scalar-relativistic CCSD(T) run on pair of neutral Be and Xe atoms in vacuum, lowest electronic state found, relative to the separated-atom limit (remark: not checked against measurements) finished: interaction energy at a separation of 0.125 Å = 9845.9 eV, interaction energy at a separation of 0.15 Å = 7197.3 eV, interaction energy at a separation of 0.2 Å = 4244.2 eV, interaction energy at a separation of 0.25 Å = 2672.3 eV, interaction energy at a separation of 0.3 Å = 1770.4 eV, interaction energy at a separation of 0.35 Å = 1232.9 eV
r²SCAN+rVV10 run on Mo_6/α-Al2O3(0001) (clean surface), lowest-energy structure lying parallel to the surface (remark: the flat form isn't level) finished: shortest Mo-Mo distance in the cluster = 2.16 Å, shortest adsorbate–O(surface) distance = 2.14 Å, Q_Bader of the cluster = 0.44 e, m_s of the cluster (Hirshfeld, net) = 0.0 μ_B, adhesion energy relative to the free cluster frozen in its supported geometry (positive = bound) = 9.36 eV
optB88-vdW//r²SCAN+rVV10 run on bare (110) face of tungsten, reaction [C2H5S]* + Mo(CO)6 → [C2H5S]Mo(CO)5* + CO at a full inhibitor layer of ethanethiol (bound by EtSH → C2H5S* + ½ H2; 6.1 per nm²), less one molecule per cell,, 1.48 nm² periodic slab model (remark: not checked against measurements; an unconfirmed saddle; other bonds change too) finished: saddle-point energy relative to the isolated reactants = 0.27 eV, activation barrier from the adsorbed state = 0.67 eV
LAK ΔSCF on r²SCAN geometries run on a-GaZnO (Ga:Zn = 1:5), O atom (neighbours Ga at 1.82 Å (which has 4 O), Ga at 1.92 Å (4 O), Zn at 2.08 Å (4 O), Zn at 2.30 Å (3 O); 2.85 Å from the defect) at interstitial H (charge -1; as H on metal; nearest metals Zn at 1.6 Å, Zn at 2.7 Å, Zn at 2.8 Å, Zn at 3.0 Å and Zn at 3.2 Å) (remark: not checked against measurements; a learned potential made the glass; usually not the lowest form at this charge; includes a lasting rearrangement of the glass; without the cell's charged background, about 0.2 eV higher per unit of positive charge) finished: XPS chemical shift ΔE_b of the O 1s level relative to its mean in the defect-free film = 0.72 eV
PBEsol on r²SCAN geometries run on substitutional Bi on the Ta site in amorphous Ta2N, average over sites (remark: not checked against measurements; a learned potential made the glass) finished: E_sub (vs. bulk Bi and bulk Ta) = 3.22 eV
GGA-PBEsol run on O at the Ir(111)/N-terminated wurtzite AlN(000-1) coincidence interface, A = 0.77 nm² per solute, coincidence lattice of 4:3 surface meshes, azimuthal rotation 30°, AlN strained by 1% and 1% (remark: not checked against measurements; an idealized interface, with no sites tried inside the AlN; a lower, rearranged form isn't counted) finished: E_seg at the most favorable segregation site, relative to a substitutional site in bulk Ir (negative if bound) = -2.21 eV
rev-vdW-DF2 on r²SCAN+rVV10 geometries run on single Ir atom on free-standing graphene with an O-doped divacancy (4 rim C atoms replaced by O) (remark: not checked against measurements; a lower state that displaces an atom of the sheet isn't counted) finished: ΔE‡ for passage through the sheet from the most stable site = 1.75 eV
LAK on r²SCAN geometries run on amorphous InGaZnO4 (cooled at 3 K/ps), O atom (bonded to 1 In and 2 Ga; 3.27 Å from the defect) at an O vacancy (charge 0; the missing O was bonded to 1 In, 1 Ga and 2 Zn; nearest metals Zn at 1.7 Å, Ga at 1.8 Å, Zn at 2.3 Å, In at 2.4 Å and Zn at 2.9 Å) (remark: such values missed their lab check; a learned potential made the glass) finished: ¹⁷O C_Q = 3.82 MHz